DFT results

With HISS, we obtain for a neutral missing Ru atom (11-fold site) in magnesium ruthenium arsenide MgRu₆As₄ (space group P6̄m2) (supercell of 33 atoms) a density of states within about 0.4 eV of the Fermi level of 0.387 states/eV per atom.
With r²SCAN+SOC, we obtain for the silver aluminum gallium selenide Ag₄AlGa₃Se₈ (space group P1) (remark: doubtful: it includes the strain energy of another functional's geometry) an energy of mixing from AgAlSe2 and AgGaSe2 in the Pna21 structure of 0.716 meV/atom.
Calculations on the (100) surface of Hf2IrSi2 (space group P4/mbm) (12.4 Å film) with r²SCAN+SOC yield a density of states within about 0.2 eV of the Fermi level of 0.317 states/eV per atom.
With HSE06, we obtain for the (001) surface of MnAlSi (space group P4/nmm) (5.7 Å film) (remark: doubtful) a net magnetic moment of 1.27 μB/atom.